DFT results

## magnesium and hafnium co-doped AlN, hexagonal BN-like polymorph with planarity enforced, 8.33% and 8.33% of cation sites respectively, stress-free, one quasi-random Al40Mg4Hf4N48 cell
r2SCAN+rVV10 results
effective coordination number of N: 4.6
mean bond length of N: 1.971 Å

## Mg-Mo co-doped wurtzite AlN with 25% Mg and 8.33% Mo on the cation sites, stress-free, one quasi-random Al32Mg12Mo4N48 cell
r2SCAN+rVV10 results
effective coordination number of N: 3.7
mean bond length of N: 1.914 Å